1. monoclinic Cu3AlGa2S6 [C2/m, #12]: LDA (remark: doubtful) orientationally averaged effective hole mass (harmonic average) 0.600 m₀
2. Ca2PbS3 [P-3m1]: r²SCAN orientationally averaged effective hole mass (harmonic average) 0.428 m₀
3. tetragonal magnesium orthogermanate [I-42d, #122]: GGA-PBEsol (remark: doubtful) orientationally averaged effective hole mass (harmonic average) 3.151 m₀
4. tetragonal BeMgCd2Te4 [P-42m, #111]: r²SCAN orientationally averaged effective hole mass (harmonic average) 0.341 m₀, highest Gamma-point phonon wavenumber of the calculated cell 388.3 cm⁻¹, enthalpy of mixing ΔH_mix from the P-43m end members BeCd3Te4 and BeMg3Te4 -0.100 meV/atom
5. trigonal SrPbWO6 [P312, #149]: optB86b-vdW orientationally averaged effective hole mass (harmonic average) 4.279 m₀
6. rhombohedral MnHfCl6 [R-3, #148]: WC orientationally averaged effective hole mass (harmonic average) 1.324 m₀, max. atomic spin moment m_s 4.485 μ_B
7. tetragonal RbLiCdS2 [I-4m2, #119]: M11-L orientationally averaged effective hole mass (harmonic average) 1.040 m₀
8. trigonal Cs3LiMoWO8 [P3m1, #156]: r²SCAN (remark: doubtful) orientationally averaged effective hole mass (harmonic average) 7.907 m₀
9. cubic Ca3CdO4 [Pm-3m, #221]: HSE orientationally averaged effective hole mass (harmonic average) 0.798 m₀
10. orthorhombic Pb2ZnSSe2 [Imm2, #44]: r²SCAN orientationally averaged effective hole mass (harmonic average) 0.762 m₀
11. tetragonal BeCd2Hg2Se5 [I-4m2, #119]: r²SCAN orientationally averaged effective hole mass (harmonic average) 0.146 m₀
12. tetragonal MgCdSi2Sb4 [I-4, #82]: GGA-PBEsol orientationally averaged effective hole mass (harmonic average) 0.116 m₀, arithmetic mean of the Voigt and Reuss shear moduli 21.51 GPa, E_Hill 56.29 GPa, elastic modulus C11 71.52 GPa, elastic modulus C12 38.36 GPa, elastic modulus C13 39.97 GPa